- nitrogen dangling bond with two Si back-bond neighbors near the interface between nitrided SiO2 and Si(001), a-SiO2, 2.0 Å from interface 2, EF at Si VBM, chemical potential from the H2 molecule: HISS (remark: one site in one model; not checked against measurements) defect formation energy with the hydrogen-passivated site as the starting structure, charge 0 2.96 eV, defect formation energy with the hydrogen-passivated site as the starting structure, charge -1 3.01 eV
- a Si dangling bond (backed by three Si) near the interface of La-doped HfO2/SiO2 on Si(001), 0.7 Å into the Si from interface 4, the lower (001) face of Si against SiO2, Fermi level at the VBM of Si, against H2 molecules: r2SCAN meta-GGA (remark: one site in one model; not checked against measurements) defect formation energy with the hydrogen-passivated site as the starting structure, charge +1 0.99 eV, defect formation energy with the hydrogen-passivated site as the starting structure, charge 0 0.88 eV, defect formation energy with the hydrogen-passivated site as the starting structure, charge -1 1.66 eV
- Ga dangling bond with two As and one O back-bond near the Al2O3/cation-terminated In0.5Ga0.5As(001) interface, 0.4 Å into the In0.5Ga0.5As from interface 1, the upper cation-terminated (001) face of In0.5Ga0.5As against Al2O3, Fermi level at the VBM of In0.5Ga0.5As, against H2 molecules: r2SCAN meta-GGA (remark: one site in one model; not checked against measurements) defect formation energy with the hydrogen-passivated site as the starting structure, charge +1 0.21 eV, defect formation energy with the hydrogen-passivated site as the starting structure, charge 0 0.77 eV, defect formation energy with the hydrogen-passivated site as the starting structure, charge -1 1.50 eV
- an N dangling bond (backed by two Si) near the interface of Si3N4 on the polar faces of GaN, 3.4 Å into the amorphous Si3N4 from interface 2, the N face, (000-1), of GaN against Si3N4, Fermi level at the VBM of GaN, against H2 molecules: HISS (remark: one site in one model; the defect moves or rebonds away from this site; not checked against measurements) defect formation energy with the hydrogen-passivated site as the starting structure, charge +1 0.71 eV